hydroxylated wurtzite ZnO(0001) surface with 5.6 OH per nm² in bridge sites, surface Zn atom (bonded to 4 O; 1.3 Å below the adsorbate-free surface's top heavy atom; one of 2 alike) beside reacted acetylacetone (enol) (split into C5H7O2 (on Zn) and H (on O)), adsorbed at a surface density of 0.92 × 10¹⁴ per cm²
functional: PBEsol ΔSCF on r²SCAN+rVV10 geometries
remark: the slab has an unscreened polarization field; the slab's own field lowers the top's lines by roughly 0.2 eV against the substrate's; its calibration, in a metal, may not carry over; other products may be lower
Zn 2p3/2 XPS binding energy referred to the vacuum level of the surface before adsorption and calibrated to a single measured peak: 1024.47 eV

melt-quenched amorphous InGaZnO$_4$ (quench rate 3 K/ps), O atom (bonded to 1 In and 2 Ga; 3.63 Å from the defect) at an O vacancy holding one H (charge -1; as H on metal; the missing O was bonded to 2 Ga and 1 Zn; nearest metals Zn at 1.4 Å, Ga at 1.4 Å, Ga at 2.0 Å, Zn at 3.4 Å and Zn at 3.7 Å)
functional: r²SCAN
remark: such values missed their lab check; a learned potential made the glass; it may ionize in a larger cell; metals trap two of the electrons, and in HSE06 such forms are almost never as stable as charge +1
¹⁷O QCC (C_Q): 5.25 MHz
asymmetry parameter η of the electric field gradient tensor: 0.45

amorphous SiO2 with 4.1 OH per nm², N,N-dimethylaniline adsorbed, 1.45 nm² cell
functional: rev-vdW-DF2//r²SCAN+rVV10
remark: not checked against measurements; one patch of a glass that a learned potential made; the slab has a lower form
molecular adsorption energy (negative if bound): -1.02 eV

Y on Zr's site in a stack of monoclinic ZrO2(010) between TiN(001) electrodes with 5.5 more O per nm², 2.9 Å from the electrode's outer plane at interface 1, at a site bonded to 7 O, 9.2×10¹³ per cm²
functional: PBEsol
remark: one site in one model; not checked against measurements
formation energy at the electrode's Fermi level (against hcp Y and hcp Zr): -0.17 eV

diffusion of the Ti vacancy along the coincidence interface of C54 TiSi2(001) with Ru(0001), matched at 1:3 surface cells, rotated by 29.9°, Ru strained by 2% and 1.4%, with a the shortest axis and c the longest
functional: RPBE
remark: the same calculation in r2SCAN missed its lab check; an idealized interface
defect segregation energy with respect to bulk TiSi$_2$ (negative = bound): -1.04 eV

MoF$_4$(NCO) + F⁻ channel of DEA to gaseous MoF$_5$(NCO)
functional: B2GP-PLYP-D3(BJ)//ωB97X-D3(BJ)
remark: not checked against measurements
minimum energy thermochemically required for the reaction at 0 K: 0.33 eV

antiparallel MoSe$_2$-on-WSe$_2$ heterobilayer with AbA CbC stacking, sites lettered from the bottom, anions in capitals, strained to a common lattice, in an applied vertical field D/ε0, positive upward, atoms held fixed, steps are vacuum above minus below, without the applied field's own drop
functional: LDA
remark: not checked against measurements
ΔV at D/ε$_0$ = 2 V/nm: 2212.3 mV

GaN, titanium on the gallium site ($\mathrm{Ti_{Ga}}$), charge +1, atom: Ga with 4 N at 1.94 to 1.99 Å, 3.2 Å from the defect
functional: HSE06 ΔSCF on r²SCAN geometries
remark: such values missed their lab check, which had only other elements
Ga 2p XPS chemical shift relative to the defect-free host: 0.49 eV